AM05 predicts that Y₄P₃S in Pm3̄m, cubic (remark: doubtful: it includes the strain energy of another functional's geometry) has a mixing energy relative to YS and YP in the Fm3̄m structure of -60.63 meV per atom.